Computed values

r2SCAN+rVV10 predicts that hydroxylated wurtzite ZnO(101̄0) with 3.0 terminal OH, 3.0 bridging OH and 3.0 H₂O per nm², with NF₃ adsorbed (not dissociated, surface concentration 0.75E14 cm-2) (remark: at best metastable, as a reacted form is lower in r2SCAN+rVV10) has a closest-contact distance between adsorbate N and surface Zn atoms not bonded to each other of 3.17 Å and a largest Δd(F-N) on adsorption of -0.009 Å.